DFT results

[HISS+SOC] CdHg4Zn3S8 in R3m: calculated band gap = 1.53 eV